a reorganized amorphous Si₃N₄ surface with NH₂ and NH terminations after HCl adsorption to a coverage of 3.4 nm⁻² (1.16 nm² surface cell) was studied in HSE06//r2SCAN+rVV10 (remark: a rebuilt layer, which a real surface needn't reach; one patch of a glass that a learned potential made), where its highest occupied level of the slab's upper half (relative to vacuum) equals -6.42 eV and its lowest unoccupied level of the slab's upper half (relative to vacuum) equals -1.19 eV. HF/GaN(10-10) (6.1 molecules nm⁻² adsorbed on the clean surface) (0.99 nm² surface cell) was studied in HSE06//r2SCAN+rVV10, where its highest occupied level of the slab's upper half (relative to vacuum) equals -8.78 eV and its lowest unoccupied level of the slab's upper half (relative to vacuum) equals -4.24 eV. Within HSE06//r2SCAN+rVV10, the initially clean α-Al₂O₃(0001) surface after adsorption of 10.2 HF molecules per nm² (1.37 nm² surface cell) (remark: a rebuilt layer, which a real surface needn't reach) is found to have a highest occupied level of the slab's upper half (relative to vacuum) of -8.54 eV and a lowest unoccupied level of the slab's upper half (relative to vacuum) of -1.74 eV. HBr/a-InGaZnO₄ (coverage 6.0 nm⁻², clean starting surface) (1.16 nm² surface cell) was studied in HSE06//r2SCAN+rVV10 (remark: a rebuilt layer, which a real surface needn't reach; one patch of a glass that a learned potential made), where its highest occupied level of the slab's upper half (relative to vacuum) equals -7.69 eV and its lowest unoccupied level of the slab's upper half (relative to vacuum) equals -5.67 eV. a rearranged form of bare monoclinic HfO2(001), after adsorbing 5.7 HBr per nm² (1.05 nm² cell) was studied in HSE06//r2SCAN+rVV10 (remark: a rebuilt layer, which a real surface needn't reach), where its highest occupied level of the slab's upper half (relative to vacuum) equals -8.00 eV and its lowest unoccupied level of the slab's upper half (relative to vacuum) equals -2.89 eV. AlN(10-10), with one OH on each top Al and one H on each top N, after adsorbing 4.3 HF per nm² (0.93 nm² surface cell) was studied in r2SCAN+rVV10 (remark: a rebuilt layer, which a real surface needn't reach; the starting surface has a lower form), where its highest occupied level of the slab's upper half (relative to vacuum) equals -5.22 eV and its lowest unoccupied level of the slab's upper half (relative to vacuum) equals -0.91 eV. mixed H/F-terminated Si(100)-(2×1), made from the one-H-per-dimer-atom surface by replacing 5.1 H per nm² with F (1.18 nm² surface cell) was studied in HSE06//r2SCAN+rVV10 (remark: r2SCAN+rVV10 missed its lab check on level shifts), where its highest occupied level of the slab's upper half (relative to vacuum) equals -6.66 eV and its lowest unoccupied level of the slab's upper half (relative to vacuum) equals -4.94 eV. initially clean rutile TiO₂(110) with 2.6 O atoms per nm² each replaced by 2 Cl atoms (1.15 nm² surface cell) was studied in HSE06//r2SCAN+rVV10 (remark: a rebuilt layer, which a real surface needn't reach; sensitive to the slab's thickness), where its highest occupied level of the slab's upper half (relative to vacuum) equals -8.81 eV and its lowest unoccupied level of the slab's upper half (relative to vacuum) equals -5.60 eV. a rearranged form of fluorinated β-Ga2O3(010), with terminal F and bridging F, after replacing 2.2 O per nm² by 2 F each (1.37 nm² surface cell) was studied in r2SCAN+rVV10 (remark: a rebuilt layer, which a real surface needn't reach), where its highest occupied level of the slab's upper half (relative to vacuum) equals -9.75 eV and its lowest unoccupied level of the slab's upper half (relative to vacuum) equals -5.54 eV. hydroxylated wurtzite ZnO(0001) with 5.6 nm⁻² bridging OH, dosed to an adsorbed HF coverage of 3.7 nm⁻² (1.08 nm² surface cell) was studied in HSE06//r2SCAN+rVV10 (remark: a rebuilt layer, which a real surface needn't reach; the polar slab has an unscreened field), where its highest occupied level of the slab's upper half (relative to vacuum) equals -7.52 eV and its lowest unoccupied level of the slab's upper half (relative to vacuum) equals -4.54 eV. Within r2SCAN+rVV10, fully dehydroxylated, siloxane-bridged α-quartz SiO₂(0001) following uptake of 1.4 HF/nm² on the clean surface (1.44 nm² surface cell) (remark: a rebuilt layer, which a real surface needn't reach) is found to have a highest occupied level of the slab's upper half (relative to vacuum) of -8.57 eV and a lowest unoccupied level of the slab's upper half (relative to vacuum) of -2.26 eV. Within HSE06//r2SCAN+rVV10, Si₀.₅Ge₀.₅(100)-(2×1) with one Cl per dimer atom, after F substitution of 0.8 Cl per nm² (1.23 nm² surface cell) (remark: one random arrangement of the alloy; r2SCAN+rVV10 missed its lab check on level shifts) is found to have a highest occupied level of the slab's upper half (relative to vacuum) of -6.66 eV and a lowest unoccupied level of the slab's upper half (relative to vacuum) of -4.97 eV.